Simulation summary

With r2SCAN+rVV10, we obtain for Cs6HgS4 (space group P63mc) an E<sub>f</sub> of -1.19 eV per atom.